{"formula": "manganese titanium molybdenum oxide MnTiMoO6", "sg": "P42nm", "xc": "r2SCAN+U", "mean Bader atomic volume of manganese [Å³]": 7.9, "mean Bader atomic volume of titanium [Å³]": 6.8, "mean Bader atomic volume of molybdenum [Å³]": 9.2, "mean Bader atomic volume of oxygen [Å³]": 12.0}
{"formula": "Sc3FeRu2", "sg": "P4/mmm", "xc": "r²SCAN", "PDOS(EF) of scandium 3d orbitals per eV per atom of Sc": 0.42, "PDOS(EF) of iron 3d orbitals per eV per atom of Fe": 0.95, "PDOS(EF) of ruthenium 4d orbitals per eV per atom of Ru": 0.28}
{"formula": "potassium zinc neptunium selenide KZnNpSe3", "sg": "Cmcm", "xc": "r2SCAN+rVV10", "Np 5f-band center vs. VBM (occupied states) [eV]": -0.83, "n(Se 4p) per atom summed over filled states": 4.8, "Se 4p-band center vs. VBM (occupied states) [eV]": -3.27}
{"formula": "Mn-Co-Ru-Ga compound MnCoRuGa", "sg": "F-43m", "xc": "r²SCAN", "unscreened free-carrier plasma energy ħω_p [eV]": 3.10, "lowest volume plasmon energy Ep [eV]": 15.52, "solar-weighted absorptance of an optically thick sample [%]": 45, "luminous transmittance T_lum for a 10 nm thin film [%]": 17, "average interband ε₂ between 800 and 2500 nm": 31}